Calculated properties

LiRhS2 [P-3m1]
functional: LDA
minimum optical phonon frequency ω_min at the Γ point (imaginary modes negative): 200.6 cm⁻¹

CoMn₃ [Pmmm]
functional: PBEsol
remark: doubtful
minimum optical phonon frequency ω_min at the Γ point (imaginary modes negative): 145.0 cm⁻¹